DFT results

crystal & symmetry & functional & CIELAB lightness L* & CIELAB a* & b* coordinate in CIELAB colour space & CIELAB chroma C* \\
\hline
Ni3Zn3Ge & R-3m, #166 & r²SCAN & 80 & -5 & 19 & 19 \\
Zr3Ru2RhGa3 & P-62m & r²SCAN & 76 & -3 & -4 & 5 \\